{"formula": "CF2 on TiN(111) capped by 1 ML O in the N lattice sites of the next layer", "case": "molecular adsorbate, areal density 1.08 nm⁻²", "xc": "r²SCAN+rVV10", "remark": "an idealized termination", "length of the shortest adsorbate-to-surface C-Ti bond [angstrom]": 2.10, "length of the shortest adsorbate-to-surface C-O bond [angstrom]": 1.42, "largest C-F bond length change upon adsorption [angstrom]": 0.027}
{"formula": "CO adsorbed on chlorinated rutile TiO2(110), with 2.6 terminal Cl and 2.6 bridging Cl per nm²", "case": "coverage 0.87 per nm², intact", "xc": "r²SCAN+rVV10", "length of the shortest adsorbate-to-surface C-Ti bond [angstrom]": 2.44, "largest C-O bond length change upon adsorption [angstrom]": -0.004}